Computed values

PBEsol on r2SCAN geometries predicts that W diffusion by exchange with a vacancy in tetragonal Ti2CN [I4_1/amd] (ordered compound, not a random alloy, X_Ti–V_Ti pair (X = migrating atom)) (remark: not checked against measurements; activation energies built on it missed their lab check) has a diffusion barrier along [100] of 4.96 eV, an upper bound on the 3D migration barrier of 5.63 eV and a highest saddle-point energy for solute jumps, relative to the most stable solute–vacancy pair of 4.96 eV.
HSE06 on r2SCAN geometries predicts that an O atom (bonded to 1 In and 3 Zn; 3.59 Å from the defect) at interstitial H (charge -1; as a hydroxyl; nearest metals Ga at 2.4 Å, Ga at 2.5 Å, In at 2.6 Å, Zn at 3.0 Å and In at 3.1 Å) in a-In–Ga–Zn–O with cation ratio In:Ga:Zn = 5:1:3 (remark: such values missed their lab check; a learned potential made the glass; it may ionize in a larger cell; metals trap two of the electrons, and in HSE06 such forms are almost never as stable as charge +1; includes a lasting rearrangement of the glass) has a nuclear quadrupole coupling constant C_Q of ¹⁷O of 2.44 MHz.
harmonic transition-state theory on optB88-vdW//rev-vdW-DF2 gives the reaction OC(O)C(O)CC(O)O* → CC(O)C(O)O* + CO2* on Cu(111) (remark: the same calculation in rev-vdW-DF2 missed its lab check on barriers) a base-10 logarithm of the forward reaction rate constant in s⁻¹ at 200 °C of 6.4, a base-10 logarithm of the forward reaction rate constant in s⁻¹ at 300 °C of 7.7, a base-10 logarithm of the forward reaction rate constant in s⁻¹ at 400 °C of 8.6 and a log10 kb (s⁻¹ per site, unit coverages) at 300 °C of 6.0.
r2SCAN+rVV10 predicts that the reaction N-[C3H7Cl2Si]* + HfCl4 → N-HfCl3* + [C3H7Cl2Si]Cl at a full inhibitor layer of trichloro(propyl)silane (bound by Si(nPr)Cl3 + H* → SiC3H7Cl2* + HCl; 2.6 per nm²) on a-Si3N4 surface bearing 4.3 NH2 groups and 4.3 NH groups per nm² (cell footprint 1.16 nm²) (remark: not checked against measurements; a higher saddle may lie on the way; its edge-sharing tetrahedra may be unusually reactive; one patch of a glass that a learned potential made; the slab has a lower form) has a saddle-point energy relative to the isolated reactants of 2.34 eV and a transition-state energy relative to the adsorbed state of 3.00 eV.
r2SCAN + SOC + Boltzmann transport with a constant mean free path predicts that orthorhombic SnIrY [Pnma] (DFT-r2SCAN optimised structure, b0 < a0 < c0) (remark: the same calculation in r2SCAN missed its lab check; so anisotropic that a polycrystal's value can lie far from the mean) has a 295 K Hall concentration (unsigned, from the mean Hall coefficient) of 4.80 ×10²² cm⁻³ and a μ_Hall/ℓ (T = 295 K, MFP ℓ in nm) of 0.675 cm²/Vs.
r2SCAN+rVV10 gives the reaction FC6H4NH2 → C6H5FN* + H* (by N-H scission) on amorphous Al2O3 with 7.2 OH per nm² (1.11 nm² cell) (remark: one patch of a glass that a learned potential made; the slab has a lower form) a length of the new H-O bond in the product of 0.97 angstrom and a length of the new N-Al bond in the product of 1.82 angstrom.
TASK on r2SCAN geometries gives GaAs (F-43m) at a substitutional S doping level of 6.9×10²⁰ cm⁻³ (As-site dopant fraction x = 3.12%) (neutral dopants arranged periodically, fixed undoped r2SCAN cell, without spin-orbit interaction) (remark: not checked against measurements) a calculated undoped host band gap of 1.550 eV.
r²SCAN gives Al on Hf's site next to interstitial H in monoclinic HfO2 [P21/c] (charge -2) (remark: such values missed their lab check, which had only other elements; the frozen core may make Hf's shifts 10 to 20% too large) an initial-state ΔBE(Hf 4f) vs. defect-free crystal (single atom at r = 1.9 Å from defect center) of -0.47 eV, an initial-state ΔBE(Hf 4f) vs. defect-free crystal (single atom at r = 2.1 Å from defect center) of -0.55 eV, an initial-state ΔBE(Hf 4f) vs. defect-free crystal (single atom at r = 3.8 Å from defect center) of -0.43 eV and an initial-state ΔBE(Hf 4f) vs. defect-free crystal (single atom at r = 4.2 Å from defect center) of -0.65 eV.